Calculated properties

formula & space group & case & method & remark & result \\
\hline
Si & Fd-3m & C on Si's site at the coherent twin boundary on (111), charge 0 & PBEsol on rescaled r²SCAN geometries (VASP) & not checked against measurements & E$_{seg}$ at the site nearest the fault plane, negative for binding 0.031 eV; segregation energy at the lowest-energy site near the fault (negative = bound) -0.004 eV \\
RuAl (ruthenium aluminide) & Pm$\bar{3}$m, cubic & Ta occupying the Al site at the (110) glide plane, sheared to the top of the [001] slip barrier, & PBEsol on r²SCAN geometries & not checked against measurements; the reference site may not be converged; the straight path's top, though a path that relaxes sideways is lower & E$_{seg}$ at the site nearest the fault plane, negative for binding 0.723 eV; segregation energy at the lowest-energy site near the fault (negative = bound) 0.000 eV \\
Co/Si-terminated CoSi(100) with one Co atom 0.9 Å below the surface replaced by Ta & - & - & r²SCAN+rVV10 on rescaled rev-vdW-DF2 geometries & the same calculation in rev-vdW-DF2 missed its lab check on pure metals; the slab may have a lower magnetic state & seg. energy (ref. like site at depth 4.3 Å, negative favors this site) -1.98 eV \\
SiC (silicon carbide) & F$\bar{4}$3m, cubic & Bi_Si at the (110) APB, laterally displaced from the ideal structure, net charge +1 e (e > 0) & HSE06 on r²SCAN geometries & not checked against measurements; the reference site may not be converged & E$_{seg}$ at the site nearest the fault plane, negative for binding -0.749 eV \\
Ru & Fm-3m & Ir on Ru's site at the intrinsic stacking fault on (111) & PBEsol on rescaled r²SCAN geometries (VASP) & not checked against measurements & E$_{seg}$ at the site nearest the fault plane, negative for binding 0.180 eV; segregation energy at the lowest-energy site near the fault (negative = bound) -0.001 eV \\
Rh (rhodium) & Fm$\bar{3}$m, cubic & Rh-site Cd at the (111) ISF & DFT-r2SCAN & not checked against measurements & E$_{seg}$ at the site nearest the fault plane, negative for binding -0.148 eV \\
InAs (indium arsenide) & F$\bar{4}$3m, cubic & Sb_As at the (110) APB, laterally displaced from the ideal structure, net charge 0 e (e > 0) & HSE06 on r²SCAN geometries & not checked against measurements; the reference site may not be converged & E$_{seg}$ at the site nearest the fault plane, negative for binding -0.183 eV \\
AlN (aluminum nitride) & P6$_3$mc, hexagonal & B substituting for Al at the I1 intrinsic stacking fault on (0001), q = 0 & HSE06 on r²SCAN geometries & not checked against measurements & E$_{seg}$ at the site nearest the fault plane, negative for binding 0.071 eV; segregation energy at the lowest-energy site near the fault (negative = bound) -0.003 eV \\
one silver atom incorporated at the ruthenium lattice site 0.2 Å below the ruthenium/silicon-terminated (110) surface of RuSi with the CsCl-type structure & - & - & RPBE on rescaled rev-vdW-DF2 geometries & the same calculation in rev-vdW-DF2 missed its lab check on pure metals; reference state: run without spin, though it may be magnetic & seg. energy (ref. like site at depth 4.2 Å, negative favors this site) -2.03 eV \\
GaSb & F-43m & Al on Ga's site at the intrinsic stacking fault on (111), charge 0 & DFT-r2SCAN & not checked against measurements & E$_{seg}$ at the site nearest the fault plane, negative for binding -0.013 eV; change in fault energy per 1% of sites, estimated for a dilute random solid solution -0.2 mJ/m² \\
Mo & Im-3m & Te on Mo's site at the top of the slip by 1/2[11-1] on (112) & DFT-r2SCAN & not checked against measurements & E$_{seg}$ at the site nearest the fault plane, negative for binding -1.208 eV \\
Cu (copper) & Fm$\bar{3}$m, cubic & hafnium on the copper sublattice at the γ$_{us}$ configuration for (111) slip by 1/6[11$\bar{2}$] & DFT-r2SCAN & not checked against measurements & E$_{seg}$ at the site nearest the fault plane, negative for binding -0.120 eV; change in fault energy per 1% of sites, estimated for a dilute random solid solution -6.6 mJ/m² \\
Pt in place of one Al atom 2.4 Å below the Al(111) surface & - & - & r²SCAN+rVV10 on rescaled rev-vdW-DF2 geometries & the same calculation in rev-vdW-DF2 missed its lab check on pure metals; reference state: run without spin, though it may be magnetic & seg. energy (ref. like site at depth 4.7 Å, negative favors this site) 0.02 eV \\
W & Im-3m & interstitial O at the coherent twin boundary on (112) & PBEsol on r²SCAN geometries & not checked against measurements; may not be converged with the cell's size & segregation energy at the lowest-energy site in the fault (negative = bound) -1.679 eV \\
InN (indium nitride) & P6$_3$mc, hexagonal & interstitial helium atom at an I₁-type stacking fault on (0001), q = 0 & PBEsol on r²SCAN geometries & not checked against measurements & segregation energy at the lowest-energy site in the fault (negative = bound) 0.332 eV; segregation energy at the lowest-energy site near the fault (negative = bound) -0.001 eV \\
(112) slab of tetragonal MoSi$_2$ with one I atom substituted at the Mo site 3.1 Å below its Si-terminated surface & - & - & RPBE on rescaled rev-vdW-DF2 geometries & the same calculation in rev-vdW-DF2 missed its lab check on pure metals; metastable, as a structure with a displaced host atom lies over 1 eV lower; reference state: metastable, as a structure with a displaced host atom lies lower & seg. energy (ref. like site at depth 5.0 Å, negative favors this site) -0.93 eV \\